Computed values

| crystal | case | method | remark | Bader partial charge on the reacting Si atom in the transition-state structure [e] | Bader partial charge on the reacting Hf atom in the transition-state structure [e] |
|---|---|---|---|---|---|
| amorphous SiO2 with 4.1 OH/nm² | reaction O-[C3H9Si]* + Hf(NO3)4 → O-Hf(NO3)3* + [C3H9Si]NO3 at a full inhibitor layer of (dimethylamino)trimethylsilane (bound by SiMe3(NMe2) + H* → SiC3H9* + C2H7N; 2.8 per nm²), less one molecule per cell,, A = 1.45 nm² per cell | r2SCAN+rVV10 | one patch of a glass that a learned potential made; the slab has a lower form | 2.83 | 2.71 |